Crystal & Case & Functional & Remark & F 1s binding energy shift relative to F bonded to F in gas-phase F$_{2}$ [eV] \\
\hline
surface-hydroxylated m-HfO$_{2}$(001) (7.6 OH_br/nm²) & F atom (bonded to Hf of the surface) of reacted F2 (split into 2 × F (on Hf)), coverage = 0.95/nm2 & HSE06 ΔSCF on r²SCAN+rVV10 geometries & not checked against measurements; other products may be lower & -8.23 \\